Within TASK, an O vacancy with 2 N in place of 2 O beside it near the interface of Al2O3 on cation-terminated In0.5Ga0.5As(001) (0.1 Å deep in In₀.₅Ga₀.₅As, from interface 1 at its cation-terminated top (001) face bordering Al₂O₃) (remark: one site in one model; shallow levels aren't counted) is found to have a stable charge with the Fermi level at the VBM of In0.5Ga0.5As of 0.00 e and a stable charge with the Fermi level at the CBM of In0.5Ga0.5As of -1 e.